| formula | symmetry | theory | remark | total magnetic moment per atom [μ_B/atom] |
|---|---|---|---|---|
| Na22Sb7S31 | P2 | r2SCAN meta-GGA | the magnetic order is undecided | 0.00 |
| Ba12Sr5RhU6O36 | P-1 | HSE06 hybrid DFT | - | 0.02 |